Computed values

* amorphous TiO2 with 4.1 OH per nm², HfCl4 adsorbed on a full inhibitor layer of butylphosphonic acid (bound by BuPO3H2 + OH* → PC4H10O3* + H2O; 3.4 per nm²), less one molecule per cell,, 1.46 nm² cell: r²SCAN+rVV10 (remark: not checked against measurements; a better pose may have been missed; one patch of a glass that a learned potential made; the reference layer relaxed to a lower form) energy of molecular adsorption, with negative values meaning bound -1.36 eV
* alpha-quartz SiO$_2$, C–Na complex ($\mathrm{C_{O}}$–$\mathrm{Na_{i}}$), charge -1, C1 symmetry: RPBE at r²SCAN's lattice average C–Si bond length over 3 bonds to the defect C 1.754 Å
* O-precovered Ru(0001) (0.25 ML, hcp sites, 2×2), C atom (bonded to H, 2 C and Hf; one of 10 alike) of intact adsorbed HfCp2Me2, coverage 0.99 per nm²: r²SCAN+rVV10 (remark: at best metastable, as a reacted form is lower) C-H bond distance 1.08 Å, length of the shortest carbon–carbon bond 1.41 Å, largest bonded C–C distance 1.42 Å, C-Hf bond distance 2.48 Å, height h above the top non-H atom of the adsorbate-free slab 3.7 Å
* Sc2Ni2In [P4/mbm], r2SCAN structure: r²SCAN+SOC mean Fermi velocity v$_F$ 4.23 ×10⁵ m/s
* amorphous InGaZnO$_4$ generated with a cooling rate of 270 K/ps, O atom (of a hydroxyl; neighbours Ga at 1.94 Å (which has 5 O), Zn at 2.05 Å (5 O); H at 0.967 Å; 0.97 Å from the defect) at interstitial H (charge -1; as a hydroxyl; nearest metals Zn at 2.4 Å, Ga at 2.4 Å, Ga at 2.8 Å, Ga at 3.4 Å and Ga at 3.6 Å): HSE06 ΔSCF on r²SCAN geometries (remark: a learned potential made the glass; metals trap two of the electrons, and in HSE06 such forms are almost never as stable as charge +1; includes a lasting rearrangement of the glass; without the cell's charged background, about 0.2 eV higher per unit of positive charge) O 1s core-level shift (CLS) from the mean O binding energy in the pristine film 0.98 eV
* the gas-phase dissociative ionization e⁻ + Sn(allyl)2 → Sn(allyl)⁺ + allyl + 2 e⁻: ωB97M-V//ωB97X-D3(BJ) (remark: not checked against measurements) minimum energy thermochemically required for the reaction at 0 K 8.16 eV
* CaCu5-type YCu$_5$ [P6/mmm, no. 191]: r²SCAN+SOC + Boltzmann transport (remark: the same calculation in r2SCAN missed its lab check) electrical resistivity due to phonon scattering at 295 K, current along a 12.0 uOhm cm, electrical resistivity due to phonon scattering at 295 K, current along c 5.50 uOhm cm, directionally averaged electron-phonon resistivity at 295 K 8.61 uOhm cm
* the reaction Si2H6* → SiH3SiH2* + H* on Ir(111) precovered with 7.8 Si per nm², 1.03 nm² cell: harmonic transition-state theory on RPBE//rev-vdW-DF2 common logarithm of the rate constant of the back reaction in s⁻¹ per site, at 300 °C and unit coverages 1.2, common logarithm of the reaction probability per molecule striking the surface from the gas at 300 °C -7.8
* O-covered Ge(100) at 3.1 O atoms/nm², starting from the clean p(2×2) buckled-dimer surface, removal of one surface atom as GeO(g), 1.28 nm² cell: r²SCAN+rVV10 (remark: not checked against measurements; a rebuilt layer, which a real surface needn't reach; an upper bound) ΔE$_{rem}$ (minimum over sites found, any ligands supplied by the surface) 2.72 eV
* Ni(PF3)4 adsorbed on Si-terminated NiSi2(111): rev-vdW-DF2 intramolecular Ni–P bond length of the adsorbed species 2.10 Å, intramolecular F–P bond length of the adsorbed species 1.58 Å
* Cl atom loss from gaseous SiCl$_2$Br$_2$ to form SiClBr$_2$: ωB97M-V//ωB97X-D3(BJ) (remark: not checked against measurements) bond dissociation energy at 0 K 4.62 eV
* one N atom replacing one O atom in amorphous Ga-Zn oxide (Ga:Zn atomic ratio 1:5), at an O site originally bonded to Ga at 1.82 Å, Zn at 1.96 Å, Zn at 2.02 Å, Zn at 2.38 Å, Fermi level at the conduction band minimum, against ½N2 and ½O2: HSE06 (remark: a learned potential made the glass; not checked against measurements, and a related check on crystals missed; one site in one model) defect formation energy E^f[X^q] for q = +1 5.76 eV, defect formation energy E^f[X^q] for q = -1 3.40 eV
* Si$_{32}$C$_{16}$O$_{48}$H$_{32}$ model of organosilicate glass (SiCOH) in which one bridge in four is CH$_2$, reaction Si-C + H2O → Si-OH + H-C of one molecule with one Si-C bond, at one 1.84 Å bond picked for a low transition state, with the attacked Si bonded to 2 O and 2 C, and the leaving C to 2 H and 2 Si at angles of 105°, 113° and 122° to the bond: PBE0-D3(BJ) on r²SCAN+rVV10 geometries (remark: the same calculation in r2SCAN+rVV10 missed its lab check on reaction energies; the glass is a bond-switching model) reaction energy relative to the gas-phase molecule and the pristine glass (negative = exothermic) -0.49 eV
* hydroxylated α-Al$_2$O$_3$(0001) slab with 15.3 bridging OH per nm² of surface, ordered monolayer of the aminosilane C6H17NSi (O-H* + R-SiMe2(NMe2) → O-SiMe2R* + HNMe2, R = ethyl), 2.56 molecules per nm², 2 per cell: BEEF-vdW on rev-vdW-DF2 geometries (remark: not checked against measurements) reaction energy per molecule relative to the uncoated surface and gas-phase molecules (negative = favorable) -0.29 eV
* breakdown of AlH(CH$_3$)$_2$ already adsorbed on Al/Ni-terminated NiAl(110) into AlH(CH$_3$)* and CH$_3$*: rev-vdW-DF2 breaking Al-C bond distance at the TS 2.99 Å, abs(ν$_{imag}$) at the TS, rigid slab 76 cm⁻¹, q$_{Bader}$(ads) at the TS -0.01 e, ZPE correction to the forward barrier -0.01 eV
* monoclinic P21/c HfO$_2$ with 6.25% cation-site Mg doping and 3.12% of O sites vacant for charge compensation, clamped to the polar phase's (111) plane at +2% biaxial strain, in its own lowest orientation, one quasi-random Hf30Mg2O62 cell: r²SCAN+rVV10 (remark: not checked against measurements) shortest pseudocubic lattice parameter 4.943 Å, intermediate pseudocubic lattice constant 5.113 Å, length of the longest pseudocubic cell edge 5.273 Å
* bond-breaking step that turns adsorbed NiI$_2$ into adsorbed NiI plus iodine adatom on Ni/Si-terminated NiSi(111): harmonic transition-state theory on RPBE//rev-vdW-DF2 lg(k$_{fwd}$/s⁻¹) at 200 °C 11.8, lg(k$_{fwd}$/s⁻¹) at 300 °C 11.9, lg(k$_{fwd}$/s⁻¹) at 400 °C 12.0, common logarithm of the rate constant of the back reaction in s⁻¹ per site, at 300 °C and unit coverages 5.8
* a-In–Ga–Zn–O with cation ratio In:Ga:Zn = 1:3:2, Ga atom (bonded to 5 O; 3.86 Å from the defect) at an O vacancy (charge +2; the missing O was bonded to 1 In, 1 Ga and 1 Zn; nearest metals Zn at 2.4 Å, In at 2.5 Å, Ga at 2.8 Å, Zn at 3.1 Å and Zn at 3.3 Å): LAK on r²SCAN geometries (remark: such values missed their lab check; a learned potential made the glass) ⁷¹Ga quadrupolar coupling constant C_Q 30.3 MHz
* [Fe(C$_3$H$_2$O$_4$)$_2$(H$_2$O)$_2$]− in water, octahedral, sextet, ligand bound by 4 carboxyl O; ligand, in any protonation state: malonate: ωB97M-V/SMD//B3LYP-D4 with no outer waters minimum Wiberg bond order between Fe and a carboxyl O of the ligand 0.31, WBI_max for Fe–O(carboxyl) 0.35, WBI(Fe–OH₂) 0.17
* cubic TaC [Fm$\bar{3}$m, no. 225], Ag substitutional on Ta (AgTa), rich limits set by the pure elements or spontaneous vacancies, ignoring other compounds: RPBE on r²SCAN geometries (remark: not checked against measurements) heat of solution of bulk silver at the Ta-rich limit 4.68 eV, heat of solution of bulk silver at the C-rich limit 4.26 eV
* [Fe(C$_{10}$H$_{12}$N$_2$O$_8$)(H$_2$O)]− in water, pentagonal bipyramidal, sextet, ligand bound by 2 amine N and 4 carboxyl O; ligand, in any protonation state: ethylenediaminetetraacetate: B3LYP-D4/C-PCM with no outer waters (remark: a ligand is largely a radical, so the oxidation state is only formal) O-H bond distance (most positive H) 0.970 Å, ZPE 691.0 kJ mol⁻¹, coordination number of iron 7
* 3C-SiC, P substitutional on Si (PSi): HSE06 (remark: a further charge may be stable; this method missed its lab check) most positive stable charge state 1 e, q$_{min}$ (lowest stable charge state) 0.00 e
* free-standing ZrO$_2$ slab (parent phase: monoclinic P21/c, orientation: ($\bar{1}$11), cation layers: 6), bare, doped with 2 N for O and 1 O vacancy per 44 Å² cell, dopants in the outermost cation layer: r²SCAN+rVV10 (remark: not checked against measurements) energy of solution of nitrogen from NH$_3$, releasing H$_2$O 2.718 eV per N, Δ(E$_{vac}$,near − E$_{vac}$,far) on doping (faces near to and far from the dopants) -0.90 eV
* hexagonal V$_2$GeC [P6$_3$/mmc, no. 194], r2SCAN structure: r2SCAN mean Fermi velocity v$_F$ 4.05 ×10⁵ m/s
* isolated neutral Fe–Ta diatomic system, lowest electronic state found, relative to the separate atoms: scalar-relativistic ωB97M-V (remark: not checked against measurements) E$_{int}$ at R = 0.7 Å 674.7 eV, E$_{int}$ at R = 0.8 Å 371.5 eV, E$_{int}$ at R = 0.9 Å 210.1 eV
* Ga3≡N• dangling bond near the Al$_2$SiO$_5$/GaN(0001) interface, 1.1 Å into the GaN from interface 2, the N face, (000-1), of GaN against Al2SiO5, total charge 0, reaction: N• + H2 → N-H + H: HSE06 (remark: one path at one site in one model; the released atom ends up bonded, not free; a doubtful saddle; no saddle lies above both ends; not checked against measurements) E$_{TS}$ − E(DB⁰) − E(H$_2$, gas) 0.75 eV
* monoclinic HfO$_2$ [P2$_1$/c, no. 14], Co substitutional on Hf (CoHf), net spin 3 μB at charge +2 and 2 μB at charge +1, in a metastable form at charge +2: HSE06 (remark: the same atoms are lower as another defect; the spin is unsure; the host also self-traps holes; from an extrapolated curve; such barriers missed their lab check, and real ones can be far lower) classical hole capture barrier at charge +1 from the configuration coordinate diagram 0.18 eV, Marcus hole-capture barrier, q = +1 0.20 eV
* gaseous SOI2, name: diiodooxosulfur: CCSD(T)//ωB97X-D3(BJ) (remark: not checked against measurements) vertical ionization potential 9.59 eV, adiabatic ionisation potential (AIP) for forming the rearranged cation 9.26 eV, electron affinity (vertical) 1.59 eV, AEA 2.75 eV, VDE (anion) 4.05 eV
* Si(001)-(2×1):H with one As atom immediately below the reaction site, which is itself not part of the H coverage, reaction SiH2Cl2(g) → SiH2Cl* + Cl* (dissociative adsorption) at the two atoms of one dimer (bare Si and bare Si), 2.36 nm² cell: transition-state theory on rev-vdW-DF2//r²SCAN+rVV10 (remark: r2SCAN+rVV10 missed its lab check on barriers; a barrierless path may exist) log10 k$_{ads}$→TS (k in s⁻¹) at 800 °C 10.4, log10 k$_{ads}$→TS (k in s⁻¹) at 1000 °C 10.6
* fluorinated (010)-oriented beta-phase Ga$_2$O$_3$, fluorine areal density 11.6×10¹⁴ cm⁻², reaction Ga* + 3 F* + 2 PMe3(g) → Ga vacancy + GaF3(PMe3)2(g) at a top Ga atom (originally bonded to 3 F and 2 O), 1.37 nm² cell: RPBE//r²SCAN+rVV10 (remark: not checked against measurements; the surface is metastable, as it has a lower form) overall reaction energy, normalised to the number of atoms removed 0.47 eV
* bare (0001) face of cobalt, bis(ethylcyclopentadienyl)ruthenium adsorbed on a full inhibitor layer of butanal (bound by butanal → C4H7O* + ½ H2; 6.1 per nm²), 1.47 nm² cell: r²SCAN+rVV10 closest-contact distance r$_{min}$ from adsorbate H to inhibitor H 2.27 Å, vertical position of the precursor's Ru atom relative to the topmost non-hydrogen atom of the unperturbed layer, positive above 3.7 Å, sum of the Bader net atomic charges over the adsorbed molecule 0.00 e
* amorphous In2O3, O atom (neighbours In at 2.09 Å (which has 6 O), In at 2.09 Å (5 O), In at 2.23 Å (5 O); 3.59 Å from the defect) at an O vacancy (charge +2; the missing O was bonded to 3 In; nearest metals In at 2.5 Å, In at 2.9 Å, In at 3.2 Å, In at 3.6 Å and In at 3.8 Å): LAK ΔSCF on r²SCAN geometries (remark: not checked against measurements; a learned potential made the glass; includes a lasting rearrangement of the glass; without the cell's charged background, about 0.2 eV higher per unit of positive charge) O 1s core-level shift (CLS) from the mean O binding energy in the pristine film -0.32 eV